First-principles data

Task: estimate the rev-vdW-DF2 with spin-orbit coupling result for a 180°-twisted HfSe$_{2}$ bilayer shifted halfway from AbC AcB to AbC BaC stacking (sites labeled bottom to top, uppercase for anions, carriers induced equally by top and bottom gates, Fermi-Dirac occupations at 300 K, frozen geometry) (remark: not checked against measurements).
Answer: electronic free energy relative to AbC AcB stacking with 3×10¹³ electrons per cm² 12.90 meV per unit cell